Calculated properties

formula; symmetry; case; theory; remark; result; measured
tetragonal Cu5SnSi; P4/mmm; -; DFT-PBEsol; -; density of states within about 0.2 eV of the Fermi energy 0.289 states/eV per atom; -
hexagonal Nb6ZnBi2; P-62m; at the lattice parameters of Zr6ZnBi2; r2SCAN+SOC; -; density of states within about 0.2 eV of the Fermi energy 0.737 states/eV per atom; -
trigonal RbIrAsO6; P312; -; SCAN; -; "density of states within about 0.2 eV of the Fermi energy 0.323 states/eV per atom; electron spin polarization in an energy window around EF 64.51 %; largest on-site spin moment 1.309 Bohr magnetons"; -
rhombohedral TiHfCN; R3m; -; DFT (r2SCAN); -; "density of states within about 0.2 eV of the Fermi energy 0.292 states/eV per atom; mean Fermi velocity ⟨vF⟩ 6.743 10⁵ m/s"; -
rhombohedral TaS2 (tantalum disulphide); R-3m; -3% axial strain along [11-20] at fixed cross-section; DFT (LDA); -; "density of states within about 0.2 eV of the Fermi energy 0.448 states/eV per atom; mean Fermi velocity ⟨vF⟩ 5.738 10⁵ m/s; total energy per atom referenced to zero strain 10.55 meV per atom; stress along the uniaxial loading direction (positive for tension) -6.005 GPa"; -
Ba2In5Al3; P-4m2; +1.5% biaxial strain in the (001) plane; MGGAC; doubtful; density of states within about 0.2 eV of the Fermi energy 0.266 states/eV per atom; -
tetragonal Ba2RuPbS6; P4/mmm; -; hybrid DFT (HSE06); -; "density of states within about 0.2 eV of the Fermi energy 0.173 states/eV per atom; electron spin polarization in an energy window around EF -49.02 %; largest on-site spin moment 2.173 Bohr magnetons"; -
tetragonal Mn3Ir4; I4/mmm; -; SOGGA; -; "density of states within about 0.2 eV of the Fermi energy 1.124 states/eV per atom; electron spin polarization in an energy window around EF 3.07 %; largest on-site spin moment 0.714 Bohr magnetons"; -
PuZn2; Fd-3m; -; DFT-PBEsol; -; "density of states within about 0.2 eV of the Fermi energy 1.766 states/eV per atom; electron spin polarization in an energy window around EF 70.39 %; polycrystalline shear modulus in the Voigt-Reuss-Hill approximation 36.04 GPa; Hill-averaged Young's modulus 94.00 GPa; C11 151.4 GPa; C12 44.21 GPa"; -
tetragonal NdScSb; I4/mmm; -; LDA (VWN); -; "density of states within about 0.2 eV of the Fermi energy 5.059 states/eV per atom; electron spin polarization in an energy window around EF 81.39 %; largest on-site spin moment 3.576 Bohr magnetons"; -
monoclinic Cr3Au7; C2/m; -; HISS; not the ground state; "density of states within about 0.2 eV of the Fermi energy 0.246 states/eV per atom; electron spin polarization in an energy window around EF -1.71 %; largest on-site spin moment 4.242 Bohr magnetons"; -
hcp Co; P63/mmc; -2.4% uniaxial strain along [1-100]; HISS; -; "density of states within about 0.2 eV of the Fermi energy 0.474 states/eV per atom; electron spin polarization in an energy window around EF -58.75 %; largest on-site spin moment 2.100 Bohr magnetons"; unstrained Co (P63/mmc): ordered moment = 1.72 μB (for Co, 0 K, neutron diffraction)
LiFeP; P4/nmm; at 1.5 GPa; DFT-PBEsol; -; density of states within about 0.2 eV of the Fermi energy 0.520 states/eV per atom; -
rhombohedral FePt (iron platinum); R-3m; -; SCAN+rVV10; -; "density of states within about 0.2 eV of the Fermi energy 0.716 states/eV per atom; mean Fermi velocity ⟨vF⟩ 4.914 10⁵ m/s; electron spin polarization in an energy window around EF -54.84 %; largest on-site spin moment 3.076 Bohr magnetons; ΔE relative to P4/mmm 179.5 meV per atom"; FePt (chemically ordered): ordered moment = 2.8 μB (for Fe, neutron diffraction)
Hf3Ti3Ir2; R32; -; r2SCAN+rVV10; -; density of states within about 0.2 eV of the Fermi energy 1.120 states/eV per atom; -
TaW4Cr4; I4/mmm; -; HSEsol; -; density of states within about 0.2 eV of the Fermi energy 0.381 states/eV per atom; -
cubic FeNiSn; F-43m; -; MS-PBEl; -; "density of states within about 0.2 eV of the Fermi energy 0.686 states/eV per atom; mean Fermi velocity ⟨vF⟩ 4.007 10⁵ m/s; electron spin polarization in an energy window around EF -44.90 %; largest on-site spin moment 3.188 Bohr magnetons"; -
monoclinic YbPt5; Cm; -; MS-PBEl; -; density of states within about 0.2 eV of the Fermi energy 0.838 states/eV per atom; -
FeCo2Ga3; P4/mmm; +3% biaxial strain in the (001) plane, other dimensions held; DFT-PBEsol; -; "density of states within about 0.2 eV of the Fermi energy 0.702 states/eV per atom; electron spin polarization in an energy window around EF -33.41 %; largest on-site spin moment 0.306 Bohr magnetons; average of the two in-plane principal stresses (tension taken as positive) 11.62 GPa"; -
IrB; Cmcm; +1.5% biaxial strain in the (010) plane; hybrid DFT (HSE06); -; "density of states within about 0.2 eV of the Fermi energy 0.070 states/eV per atom; total energy per atom referenced to zero strain 9.805 meV per atom; average of the two in-plane principal stresses (tension taken as positive) 9.213 GPa"; -
Ca3Hg; Cmcm; -; DFT-PBEsol; -; density of states within about 0.2 eV of the Fermi energy 1.099 states/eV per atom; -
tetragonal SrNi2Pb2; I4/mmm; -; vdW-DF3-opt2; -; density of states within about 0.2 eV of the Fermi energy 0.652 states/eV per atom; -
orthorhombic Ti2CoPd3Ge3; Amm2; -; DFT (r2SCAN); -; "density of states within about 0.2 eV of the Fermi energy 0.638 states/eV per atom; electron spin polarization in an energy window around EF 10.77 %; largest on-site spin moment 1.580 Bohr magnetons"; -
tetragonal MnNi6Cu; P4/mmm; -; DFT (LDA); -; "density of states within about 0.2 eV of the Fermi energy 1.465 states/eV per atom; electron spin polarization in an energy window around EF -16.37 %; largest on-site spin moment 2.868 Bohr magnetons"; -
cubic LaPd5; F-43m; at the lattice parameters of LaCu5; hybrid DFT (HSE06); -; "density of states within about 0.2 eV of the Fermi energy 0.530 states/eV per atom; polycrystalline shear modulus in the Voigt-Reuss-Hill approximation 57.67 GPa; Hill-averaged Young's modulus 160.1 GPa; C11 297.9 GPa; C12 208.2 GPa; C44 68.23 GPa"; -
Zr2Ti2Ag; Cmmm; -; hybrid DFT (HSE06); -; density of states within about 0.2 eV of the Fermi energy 0.772 states/eV per atom; -
V6CuTeSe; P-6; on the lattice of Ti6CuTeSe; r2SCAN+SOC; -; density of states within about 0.2 eV of the Fermi energy 0.967 states/eV per atom; -
hexagonal AuNiS2; P6_3/mmc; -; optPBE-vdW; -; density of states within about 0.2 eV of the Fermi energy 0.610 states/eV per atom; -
tetragonal Ag4Mg5Al; P4/mmm; -; SCAN+rVV10; doubtful: it relaxed to a cell whose proportions differ from the given one's by over 8%; density of states within about 0.2 eV of the Fermi energy 0.282 states/eV per atom; -
Sc5In3; Cmmm; -; DFT-PBEsol; -; "density of states within about 0.2 eV of the Fermi energy 1.331 states/eV per atom; polycrystalline shear modulus in the Voigt-Reuss-Hill approximation 26.19 GPa; Hill-averaged Young's modulus 69.85 GPa; polycrystalline Poisson's ratio ν (Hill average) 0.333; longitudinal sound speed in the polycrystalline material 4.433 km/s; polycrystalline transverse sound velocity 2.216 km/s"; -
tetragonal Y2CoPt; P4/mmm; at the lattice parameters of Y2CoNi; DFT (r2SCAN); -; "density of states within about 0.2 eV of the Fermi energy 0.403 states/eV per atom; mean Fermi velocity ⟨vF⟩ 6.522 10⁵ m/s; electron spin polarization in an energy window around EF 34.61 %; polycrystalline shear modulus in the Voigt-Reuss-Hill approximation 56.63 GPa; Hill-averaged Young's modulus 146.8 GPa; C11 207.2 GPa"; -
tetragonal NdPd2Pb2; I4/mmm; -; mBEEF; "not the ground state; doubtful"; "density of states within about 0.2 eV of the Fermi energy 1.026 states/eV per atom; electron spin polarization in an energy window around EF 45.43 %"; -